{"formula": "Hf₂Mo₂SSe₅Te₂", "sg": "Pm", "xc": "r²SCAN+rVV10", "density [g/cm³]": 7.259, "mean distance to the nearest neighbour [Å]": 2.578, "lattice constant a [Å]": 6.139, "lattice constant b [Å]": 3.477, "lattice constant c [Å]": 13.19, "β of the conventional cell [°]": 90.27}
{"formula": "Ga₄Al₃P₄As₃", "sg": "R3m", "xc": "PBEsol", "remark": "doubtful", "mean electron effective mass [electron masses]": 0.14}
{"formula": "titanium gallium nitride Ti₃GaN₄", "sg": "Pm-3m", "xc": "PET-OMAD-S (machine-learned potential)", "volume [Å³ per atom]": 9}
{"formula": "PbSi₄C₄Sn", "sg": "P3m1", "xc": "PBEsol", "formation energy [eV per atom]": 0.2}
{"formula": "intermetallic TaAg₂Cu₃", "sg": "P4mm", "case": "at a pressure of 8 GPa", "xc": "EAM (force field)", "remark": "doubtful: it relaxed to a cell whose proportions differ from the given one's by over 8%; without LO-TO splitting", "highest zone-center phonon frequency [cm⁻¹]": 249}
{"formula": "LiMg3Ge8", "sg": "R-3m", "xc": "r2SCAN", "density [g/cm³]": 4.476, "mean distance to the nearest neighbour [Å]": 2.617, "lattice constant a [Å]": 7.854, "lattice constant c [Å]": 13.77, "mean distance from the Li site to its 8 nearest neighbours [Å]": 2.830}
{"formula": "gallium aluminum arsenide Ga₃AlAs₄", "sg": "P-43m", "case": "same cell size and shape as Ga₃AlP₄", "xc": "PBEsol", "calculated band gap [eV]": 1.2, "observed": "Ga0.75Al0.25As (alloy, F-43m): band gap = 1.81 eV (film, 300 K, direct, reflectivity)"}
{"formula": "SrCa₃N₂F₂", "sg": "R-3m", "xc": "r2SCAN", "mean electronic relative permittivity": 4.083, "long-wavelength refractive index (mean over directions)": 2.021, "birefringence (extraordinary less ordinary index)": 0.001}
{"formula": "CaAgCuSi2", "sg": "I-4m2", "case": "at 4.5 GPa", "xc": "r2SCAN", "change in volume [%]": -4.377}
{"formula": "intermetallic TaNi₅", "sg": "Cmmm", "case": "-0.75% isotropic strain within the (001) plane", "xc": "PBEsol", "volume [Å³ per atom]": 11}
{"formula": "lanthanum indium sulfide LaInS₂", "sg": "R3m", "xc": "r2SCAN", "hole mass (harmonic mean over directions) [m_e]": 0.444}
{"formula": "cadmium tin selenide CdSnSe₂", "sg": "P4/mmm", "xc": "PBEsol", "density of states within about 0.2 eV of the Fermi level [states/eV per atom]": 0.193, "mean Fermi velocity [10⁵ m/s]": 7.410}
{"formula": "intermetallic TiNbWAl", "sg": "I4/mmm", "xc": "PET-OMAD-S (machine-learned potential)", "shear modulus (Hill average) [GPa]": 69.99, "Young's modulus (Hill average) [GPa]": 182.8, "highest zone-centre vibration of the computed cell [cm⁻¹]": 332.7, "energy of mixing from Ti2WAl and Nb2WAl in the P4/mmm structure [meV/atom]": -20.39, "Poisson's ratio (Hill average)": 0.305, "longitudinal speed of sound in a polycrystal [km/s]": 5.263}
{"formula": "strontium tin nitride SrSnN₂", "sg": "I-42d", "xc": "PBEsol", "lowest optical phonon at the zone centre (negative if imaginary) [cm⁻¹]": 113.4}
{"formula": "intermetallic MoNi", "sg": "P2₁/m", "xc": "mBEEF", "remark": "doubtful", "mean Fermi velocity [10⁵ m/s]": 3.411}
{"formula": "ZnIn₃AsTe₄", "sg": "P1", "case": "same cell size and shape as ZnIn₃AsSe₄", "xc": "r2SCAN", "mean distance to the nearest neighbour [Å]": 2.535, "mean distance from the Te site to its 3 nearest neighbours [Å]": 2.694}
{"formula": "intermetallic PtAl₃", "sg": "P2₁/m", "xc": "EAM (force field)", "remark": "doubtful: it relaxed to a cell whose proportions differ from the given one's by over 8%", "volume [Å³ per atom]": 16}
{"formula": "Mg2Cu3Ge", "sg": "R-3m", "xc": "r2SCAN", "resistivity times mean free path, ρλ (along c) [10⁻¹⁶ Ω m²]": 12.35}
{"formula": "Cs2TlCl3", "sg": "Immm", "xc": "PBEsol", "shear modulus (Hill average) [GPa]": 7.01, "Young's modulus (Hill average) [GPa]": 18.49, "Poisson's ratio (Hill average)": 0.319, "longitudinal speed of sound in a polycrystal [km/s]": 2.491, "transverse speed of sound in a polycrystal [km/s]": 1.286}
{"formula": "intermetallic HfTi₃Zn₂", "sg": "P-3m1", "xc": "PBEsol", "transverse speed of sound in a polycrystal [km/s]": 2.492, "elastic Debye temperature [K]": 327.4}
{"formula": "intermetallic NbW₄", "sg": "I4/m", "xc": "HISS", "density of states within about 0.2 eV of the Fermi level [states/eV per atom]": 0.284}
{"formula": "BiSbTe₃", "sg": "P2/m", "case": "at a pressure of 1 GPa", "xc": "r²SCAN+D4", "volume [Å³ per atom]": 33}
{"formula": "Ti5NbC2N4", "sg": "Amm2", "xc": "optB86b-vdW", "density of states within about 0.4 eV of the Fermi level [states/eV per atom]": 0.475}
{"formula": "TiSiO₄", "sg": "Pnc2", "xc": "optB86b-vdW", "mean electron effective mass [electron masses]": 2.36}
{"formula": "scandium aluminum nitride ScAlN₂", "sg": "R3m", "case": "at a pressure of 16 GPa", "xc": "PBEsol", "volume [Å³ per atom]": 11}
{"formula": "intermetallic Mg₃CuGa₂Al₃", "sg": "P-62m", "xc": "rev-vdW-DF2", "volume [Å³ per atom]": 18}
{"formula": "LaSi₂NbO₈", "sg": "I-4m2", "xc": "r2SCAN", "formation energy [eV per atom]": -3.1}
{"formula": "VTiRh6", "sg": "P4/mmm", "xc": "r²SCAN+SOC", "volume [Å³ per atom]": 14}
{"formula": "CaMgZnAl", "sg": "F-43m", "case": "at 6 GPa", "xc": "r2SCAN", "remark": "without LO-TO splitting", "highest zone-center phonon frequency [cm⁻¹]": 298}
{"formula": "Fe₂CrCSn", "sg": "P4/mmm", "case": "-1.5% strain applied along the [001] axis", "xc": "r²SCAN+rVV10", "net magnetic moment [μB per atom]": 1.3}
{"formula": "layered LiMoO₂", "sg": "R-3m", "case": "at a pressure of 2 GPa", "xc": "r2SCAN", "remark": "without LO-TO splitting", "highest zone-center phonon frequency [cm⁻¹]": 667}
{"formula": "cesium lithium mercury selenide CsLiHgSe₂", "sg": "I-4m2", "xc": "HSE06", "calculated band gap [eV]": 1.8}